DFT results

Task: estimate the r2SCAN+rVV10 with HSE06 band edges result for AlPO₄ (10−12) with a Cu (111) overlayer.
Answer: electron Schottky barrier 3.16 eV

Q: What does r2SCAN+rVV10 with HSE06 band edges give for a Nb₂Se₃ (10-1) [P2₁/m] contact to PbTe (100) [Fm-3m] (remark: this method failed a lab check: a barrier's change between two metals on one substrate)?
A: The electron Schottky barrier is 0.02 eV and the hole Schottky barrier is 0.18 eV.

Q: What does r2SCAN+rVV10 with HSE06 band edges give for ML PbI₂/Tl (0001) (remark: this method failed a lab check: a barrier's change between two contacts, against spectra)?
A: The electron Schottky barrier is -0.546 eV.

Q: What does r2SCAN+rVV10 with HSE06 band edges give for a TmMg (110) [Pm-3m] contact to BaMg₂Bi₂ (0001) [P-3m1] (remark: this method failed a lab check: a barrier's change between two metals on one substrate; 4f levels left out)?
A: The electron Schottky barrier is 0.14 eV and the hole Schottky barrier is 0.35 eV.

Task: estimate the r2SCAN with HSE06 band edges result for Sr on a ZnTe (001) substrate (remark: this method failed a lab check: a barrier's change between two contacts on one III–V crystal; this method failed a lab check: a barrier's change between two nitrides or other such compounds on Si or Ge).
Answer: electron Schottky barrier -0.03 eV and hole Schottky barrier 1.99 eV

Q: What does r2SCAN with hybrid band edges give for ML MoS₂ covered by a-Si₀.₈Al₀.₂O₁.₃₈N₀.₃₅ (remark: a learned potential made the glass; this method failed its lab check)?
A: The electron barrier height is 2.221 eV.

Q: What does r2SCAN+rVV10 with HSE06 band edges give for a PrHg (100) [Pm-3m] contact to BiCuS₂ (001) [Pnma] (remark: this method failed a lab check: a barrier's change between two metals on one substrate; 4f levels left out)?
A: The electron Schottky barrier is 0.03 eV.

Task: estimate the r2SCAN+rVV10 with HSE06 band edges result for a Cu₂SnTe₃ (101) [Imm2] contact to CaAgAs (10-10) [P-62m] (remark: this method failed a lab check: a barrier's change between two metals on one substrate).
Answer: electron Schottky barrier 0.20 eV and hole Schottky barrier -0.14 eV

Task: estimate the r2SCAN+rVV10 with HSE06 band edges result for a TiAlN₂ (001) [P4/mmm] [rock salt (100)] contact to GeTe (11-20) [R3m] (remark: this method failed a lab check: a barrier's change between two metals on one substrate).
Answer: electron Schottky barrier 0.21 eV and hole Schottky barrier 0.39 eV

Task: estimate the r2SCAN with hybrid band edges result for GaN covered by a-Tm₂O₃ (remark: a learned potential made the glass; this method failed a lab check: barrier for electrons; 4f levels left out).
Answer: electron barrier height 1.14 eV

Task: estimate the r2SCAN+rVV10 with HSE06 band edges result for α-cristobalite-structured SiO₂ (111) with a CuPd (110) overlayer.
Answer: electron Schottky barrier 2.97 eV

Q: What does r2SCAN+rVV10 with HSE06 band edges give for a CoGe (100) [C2/m] contact to Bi₁₂GeO₂₀ (110) [I23] (remark: this method failed a lab check: a barrier's change between two metals on one substrate)?
A: The electron Schottky barrier is 0.85 eV.

Task: estimate the r2SCAN+rVV10 with HSE06 band edges result for P63/mcm Zr5Al3C(0001) on P-62m CaAgAs(10-10) (remark: this method failed a lab check: a barrier's change between two metals on one substrate).
Answer: electron Schottky barrier 0.13 eV and hole Schottky barrier -0.07 eV

Task: estimate the r2SCAN+rVV10 with HSE06 band edges result for ML Bi₂Se₃/TiN (110) (remark: the sheet didn't stay whole; this method failed a lab check: a barrier's change between two contacts, against spectra).
Answer: electron Schottky barrier -0.612 eV

Q: What does r2SCAN+rVV10 with HSE06 band edges give for ML PbI₂/graphite (remark: this method failed a lab check: a barrier's change between two contacts, against spectra)?
A: The electron Schottky barrier is 0.092 eV.

Task: estimate the r2SCAN+rVV10 with HSE06 band edges result for ML Bi₂Te₃/Ti (11-20) (remark: the sheet didn't stay whole; this method failed a lab check: a barrier's change between two contacts, against spectra).
Answer: electron Schottky barrier -0.749 eV and hole Schottky barrier 1.187 eV

Task: estimate the r2SCAN+rVV10 with HSE06 band edges result for I41md NbAs(001) on Ia-3 AgSbF6(100) (remark: this method failed a lab check: a barrier's change between two metals on one substrate).
Answer: electron Schottky barrier 0.16 eV

Q: What does r2SCAN+rVV10 with HSE06 band edges give for ML BiOI/TaS₂ (remark: this method failed a lab check: a barrier's change between two contacts, against spectra)?
A: The electron Schottky barrier is 1.108 eV.

Task: estimate the r2SCAN with HSE06 band edges result for PtIn₂ on an InP (100) substrate (remark: this method failed its lab check).
Answer: electron Schottky barrier 0.56 eV and hole Schottky barrier 0.77 eV

Q: What does r2SCAN+rVV10 with HSE06 band edges give for a Ba₃SnO (110) [Pm-3m] contact to Bi₄Ge₃O₁₂ (110) [I-43d] (remark: this method failed a lab check: a barrier's change between two metals on one substrate)?
A: The electron Schottky barrier is 1.73 eV.

Q: What does r2SCAN+rVV10 with HSE06 band edges give for ML BiOI/Hf (0001) (remark: this method failed a lab check: a barrier's change between two contacts, against spectra)?
A: The electron Schottky barrier is -0.78 eV.

Q: What does r2SCAN+rVV10 with HSE06 band edges give for a W (111) [Pm-3n] contact to KHoS₂ (0001) [R-3m] (remark: this method failed a lab check: a barrier's change between two metals on one substrate; 4f levels left out)?
A: The electron Schottky barrier is 2.87 eV and the hole Schottky barrier is 0.31 eV.

Task: estimate the r2SCAN+rVV10 with HSE06 band edges result for a HfN (100) [Fm-3m] contact to BiOF (001) [P4/nmm] (remark: this method failed a lab check: a barrier's change between two metals on one substrate).
Answer: electron Schottky barrier 0.15 eV

Q: What does r2SCAN with HSE06 band edges give for W on an InGaAs₂ (001) substrate (remark: this method failed a lab check: a barrier's change between two contacts on one III–V crystal; this method failed a lab check: a barrier's change between two nitrides or other such compounds on Si or Ge)?
A: The electron Schottky barrier is -0.10 eV and the hole Schottky barrier is 0.62 eV.

Q: What does r2SCAN+rVV10 with HSE06 band edges give for a NbAs (001) [I4₁md] contact to BN (0001) [P6₃/mmc] (remark: this method failed a lab check: a barrier's change between two metals on one substrate)?
A: The electron Schottky barrier is 3.01 eV and the hole Schottky barrier is 2.49 eV.

Task: estimate the r2SCAN+rVV10 with HSE06 band edges result for a CuSe₂ (010) [Pnnm] contact to BiS₂ (110) [C2/m] (remark: this method failed a lab check: a barrier's change between two metals on one substrate).
Answer: electron Schottky barrier 0.84 eV

Q: What does r2SCAN+rVV10 with HSE06 band edges give for LiAlO₂ (100) with a Re (0001) overlayer?
A: The electron Schottky barrier is 2.74 eV.

Q: What does r2SCAN+rVV10 with HSE06 band edges give for a Bi (01-12) [R-3m] contact to BiVO₄ (11-1) [C2/c] (remark: this method failed a lab check: a barrier's change between two metals on one substrate)?
A: The electron Schottky barrier is 0.52 eV.

Q: What does r2SCAN+rVV10 with HSE06 band edges give for a VNi₃ (001) [I4/mmm] contact to PbClF (001) [P4/nmm] (remark: this method failed a lab check: a barrier's change between two metals on one substrate)?
A: The electron Schottky barrier is 0.76 eV.

Q: What does r2SCAN+rVV10 with HSE06 band edges give for ML Bi₂Se₃/Ni (100) (remark: the sheet didn't stay whole; this method failed a lab check: a barrier's change between two contacts, against spectra)?
A: The electron Schottky barrier is -0.691 eV.

Q: What does r2SCAN with HSE06 band edges give for YAs on a Cd₂SeTe (001) substrate (remark: this method failed a lab check: a barrier's change between two contacts on one III–V crystal; this method failed a lab check: a barrier's change between two nitrides or other such compounds on Si or Ge)?
A: The electron Schottky barrier is -0.20 eV and the hole Schottky barrier is 1.29 eV.

Task: estimate the r2SCAN+rVV10 with HSE06 band edges result for ML BiOBr/IrO₂ (110) (remark: the sheet didn't stay whole; this method failed a lab check: a barrier's change between two contacts, against spectra).
Answer: electron Schottky barrier -0.104 eV